Calculated properties

C atoms dispersed at random in the lattice interstices of cubic CoSi2 [Fm-3m, cubic] (2.9 per 100 lattice sites, begun near sites of Co, with those atoms pushed between the sites instead) was studied in DFT (PBEsol), where its energy shift per interstitial if initialised instead on the learned-potential site equals 0.26 eV and its per-interstitial energy change if relaxed from the site found by a DFT search instead equals 0.19 eV.

Within LDA on PBEsol geometries, C atoms dispersed at random in the lattice interstices of orthorhombic NiSi [Pnma, orthorhombic] (12.0 per 100 lattice sites, begun on the site that a learned potential chose) (remark: the interstitials may not be on their most stable site; the lattice partly rebuilt itself on relaxing; a cell changed shape, which a film might not allow) is found to have a per-interstitial energy change if relaxed from the site found by a DFT search instead of -0.04 eV.

N atoms dispersed at random in the lattice interstices of cubic AlIr [Pm-3m, cubic] (11.8 per 100 lattice sites, begun on the site that a DFT search chose) was studied in LDA on PBEsol geometries (remark: the interstitials may not be on their most stable site; many interstitials left their starting site; not fully relaxed), where its energy shift per interstitial if initialised instead on the learned-potential site equals -0.03 eV.